Simulation summary

compound  system  theory  mean bond distance of the stretching bonds [Å]
hydroxylated (101) face of α-cristobalite SiO₂ with 4.9 OH nm⁻² present as single silanols  band of the Si-O stretch of OH bonded to Si (mixed with the motion of the slab's own bonds; 3 modes per cell) at the reacting site before the step Hf-O-H* + ZnEt2 → Hf-O-ZnEt* + C2H6 (earlier: HfCl4 binds at O-H and loses Cl as HCl, then H2O replaces the grafted group's Cl with OH, releasing HCl (three times)), 1.6 nm² per periodic cell  DFT (PBEsol)  1.627